Simulation summary

## Sc$_{2}$HfNiCu$_{2}$Al$_{3}$ in Cm, neutral Al vacancy (V$_{Al}$) (site 2 of 2), 27 atoms per supercell
DFT (r2SCAN) results
avg. 1NN radial relaxation around the defect (+ outward, − inward): -0.029 angstrom
maximum host-atom displacement Δr$_{max}$: 0.321 angstrom

## SrIr$_{2}$Si$_{2}$ in P4/nmm
hybrid DFT (HSE06) results
DOS within ~0.2 eV of E$_{F}$: 0.348 states/eV per atom

## Pt$_{2}$CuIn$_{4}$ in R-3m
PET-OMAD-S (machine-learned potential) results
volume: 20.5 Å³/atom

## YCuP in I4$_{1}$md
DFT-PBEsol results
bulk modulus B: 122 GPa

## Hf$_{2}$Nb$_{2}$WC$_{5}$ in R3m
DFT (r2SCAN) results
lattice parameter a: 3.195 angstrom
length of lattice vector c: 39.02 angstrom

## SrIrZn2 in P63/mmc, Al substituting for Zn, 1 in 16
DFT-PBEsol results
substitution energy: -0.72 eV

## MgPd$_{2}$As in Cmcm
DFT-PBEsol results
DOS within ~0.2 eV of E$_{F}$: 0.350 states/eV per atom

## CoSb2-type iridium pernitride, Sr substitutional on Ir (Sr$_{Ir}$), substitution level 1/12
DFT (LDA) results
calculated HOMO-LUMO energy gap ΔE$_{HL}$: 0.000 eV